Simulation summary

Sc₂Pd₂Ge (100) [C2/c, No. 15], 8.5 Å thick film | SG4 | workfunction 3.12 eV
LaYIn₆ [P4/mmm, No. 123] | r2SCAN+D3(BJ) | DOS within ~0.4 eV of EF 0.424 states/eV per atom
BaNiGa₂ (001) [Cmcm, No. 63], 14.1 Å thick film | TASK | DOS within ~0.2 eV of EF 0.530 states/eV per atom
A15 Nb3Al [Pm-3n], Fe substituting for Nb, 1 in 24 | rev-vdW-DF2 | DOS within ~0.4 eV of EF 1.208 states/eV per atom